Calculated properties

Formula, Symmetry, Functional, Formation energy [eV atom⁻¹]
Hf3ZrC2N2, P4/mmm, PBEsol, -1.49
InGa3S2Te4, P1, PBEsol, -0.38
InB2As2Sb, Imm2, r2SCAN, 0.15
YZrSnC, P63mc, rVV10, -0.70